Calculated properties

1. Hf2Ti7 (Amm2), +3% uniaxial strain along [100], other dimensions held: LDA calculated band gap 0.00 eV